Computed values

Within DFT-HSE06, a neutral vacant Zr site in cubic ZrY3O [Pm-3m, no. 221] (40-atom cell, from the pure elements) (remark: doubtful: it includes the strain energy of another functional's geometry) is found to have a formation enthalpy of 0.4 eV.